crystal & system & theory & remark & result \\
\hline
polar o-phase (Pca21) HfO$_2$ (101) film with 8 layers of metal ions and vacuum on both sides & biaxially strained by -1.5%, bare surfaces, polar axis [001], surface polarity assigned as cut & r²SCAN+rVV10 & not checked against measurements; the film left that phase as it relaxed, and what it became depends on the search & mean M–(μ_2-O) bond distance on the face with positive bound charge 1.98 angstrom; mean net Bader charge of O coordinated to 2 metal atoms at the positive polar face -1.23 e; mean M–(μ_3-O) bond distance on the face with positive bound charge 2.10 angstrom; mean net Bader charge of O coordinated to 3 metal atoms at the positive polar face -1.30 e \\
polar o-phase (Pca21) Hf$_{0.5}$Zr$_{0.5}$O$_2$ (111) film with 2 layers of metal ions and vacuum on both sides & spontaneous polarization along c, Hf and Zr on alternating atomic planes, 1 × 2 lateral cell, positive face gains and negative face loses 1 O²⁻ per 91 Å² & r²SCAN+rVV10 & not checked against measurements; it may have no barrier to the lower form; only metastable & average M–O_2c bond length on the negative polar face 2.00 angstrom; ⟨q$_{Bader}$⟩ of O bound to 2 cations at the P− face -1.26 e; average M–O_3c bond length on the negative polar face 2.13 angstrom; ⟨q$_{Bader}$⟩ of O bound to 3 cations at the P− face -1.33 e; average M–O_4c bond length on the negative polar face 2.18 angstrom; ⟨q$_{Bader}$⟩ of O bound to 4 cations at the P− face -1.33 e \\
polar o-phase (Pca21) ZrO$_2$ (101) film with 10 layers of metal ions and vacuum on both sides & polar axis [001], no adsorbates, faces labeled by the initial (as-cut) polarization direction & r²SCAN+rVV10 & not checked against measurements; the film left that phase as it relaxed, and what it became depends on the search & mean M–(μ_2-O) bond distance on the face with positive bound charge 2.01 angstrom; mean net Bader charge of O coordinated to 2 metal atoms at the positive polar face -1.26 e; mean M–(μ_3-O) bond distance on the face with positive bound charge 2.12 angstrom; mean net Bader charge of O coordinated to 3 metal atoms at the positive polar face -1.32 e \\